[LDA] In2GaAlP4 in Cm, -3.6% biaxial strain in the (100) plane, other dimensions held: E(ε) − E(0) = 38.65 meV per atom, mean biaxial stress (tension positive) = -8.129 GPa
[GW (G0W0@r2SCAN)] As2 Ba1 Ge1 O8 in C2/m: calculated smallest direct gap = 6.129 eV